First-principles data

At the LC-ωPBE-D3(BJ)/SMD//B3LYP-D4 level, the H3PO4-promoted aqueous-phase hydrolysis of the Si-O linkage in the Si(OH)F2-OSi(OH)3 cluster representing SiO2 (extra explicit waters: 3, etchant: 1 M, mechanism: associative) (remark: this method missed its lab check) shows a Gibbs energy barrier at 25 °C (largest rise from the reactants or any minimum reached first) of 57.7 kJ/mol and a log10 of the Eyring rate per bond in s⁻¹ (25 °C, 1 mol/L of etchant) of 2.7. At the ωB97M-V/SMD//B3LYP-D4 level, the aqueous cleavage of the Zn-O bond of Zn(OH)(H2O)2-OSn(OH)3 (a cluster model of an oxide of In, Ga, Zn or Sn, such as IGZO or ITO) by H2O2 (keeping its O-O bond) (pathway with the entering group first bound to the metal, at 1 M etchant with 3 more explicit waters) (remark: this method missed its lab check; the metal has fewer neighbors than in many solids, so may react far more easily than its film; the metal may hold too few waters; ωB97M-V's barriers on metals are below measured ones; forms with a further bridge, which can be much lower, were left out) shows a Gibbs energy barrier at 25 °C (largest rise from the reactants or any minimum reached first) of 21.8 kJ/mol and a log10 of the Eyring rate per bond in s⁻¹ (25 °C, 1 mol/L of etchant) of 9.0.